crystal	space group	case	functional	remark	computed VBM–CBM gap [eV]	expt.
Al2GaNiCu2Ti3	Amm2	-	HSE12s	-	0.00	-
CdPbTe2	P3m1	-	HSEsol	-	1.00	-
AgCl	P42/mnm	-	PBEsol	-	1.06	AgCl (Fm-3m): band gap 3.25 eV (0 K, indirect)
YBS3	C2/m	under biaxial strain of +1.5% in the (001) plane	DD-RSH-CAM	-	2.51	-
RhLa2Se	R-3m	-	HSE06	-	0.00	-
Au2AgNa3F6	C2/m	-	evGW0@r²SCAN	-	4.16	-
Cu3Ni2Ag	P6/mmm	-	r²SCAN+rVV10	-	0.00	-
Ga2Ag4ZrSc	P-6m2	using the ScZrPd4Ga2 cell parameters	HSE06	-	0.00	-
In2CdBa2O6	C2/m	-	r2SCAN	-	1.60	-
PdPtFeTa	I-4m2	under biaxial strain of +2% in the (001) plane	HSE06	-	0.00	-
Al2GaInP4	P-42m	+2.4% [001] uniaxial strain	HSE06	-	2.20	-
D022 niobium trialuminide	I4/mmm	-	SCAN+rVV10	-	0.00	NbAl3 (phase not stated): band gap 0 eV (metallic, no gap)
Ir3V	Pm-3m	external pressure of 9 GPa	HSE06	-	0.00	-
Pb2SnSiO8	Cmmm	-	GW (G₀W₀@r²SCAN)	-	0.58	-
In2GaB2As5	Cm	-	DD-RSH-CAM	-	0.67	-
CdHg2Zn2Te5	R3m	on the lattice of MgHg2Zn2Te5	HSE06	-	0.90	-
Ir5Cr	Cmmm	-	r²SCAN+rVV10	-	0.00	-
Rb3Al2GaBi3H3	R3	+3% uniaxial strain along [1-100], other dimensions held	DSH	-	0.82	-
GaTi5	Cmmm	uniaxially strained by +3% along [001], zero transverse strain	r2SCAN	-	0.00	-
YLu3O6	P3m1	using the La3YO6 cell parameters	TASK	-	5.11	-
CdZn5Se2Te4	P3m1	-	LDA	-	0.60	-
BaSnTe2	R-3m	-	LDA	-	1.25	-
AuInAt4	I-4	on the lattice of AgInAt4	DD-RSH-CAM	-	2.26	-
HfLu2MgO6	R-3	-	HSE06	doubtful: two programs disagree under PBEsol	6.00	-